First-principles data

Ca2MgRhO6 (R-3, #148) (-1.2% (0001) biaxial strain) was studied in PET-OMat-S (machine-learned potential) (remark: not the ground state), where its energy relative to the unstrained cell equals 2.793 meV/atom and its mean in-plane stress, positive in tension equals -3.148 GPa. Within DFT-LDA, SrSiO3 (strontium metasilicate) (Pm-3m, #221) (-1% (001) biaxial strain) is found to have an energy relative to the unstrained cell of 2.483 meV/atom and a mean in-plane stress, positive in tension of -4.187 GPa. CaN6 (Fddd, #70) (-2.4% (100) biaxial strain) was studied in SevenNet-0 (machine-learned potential), where its energy relative to the unstrained cell equals 3.253 meV/atom and its mean in-plane stress, positive in tension equals -1.575 GPa. ScAuAl (P-62c, #190) (+1.6% (10-10) biaxial strain) was studied in DFT (r2SCAN) (remark: doubtful: the k-mesh, or the interpolation on it, may be too coarse), where its energy relative to the unstrained cell equals 5.354 meV/atom.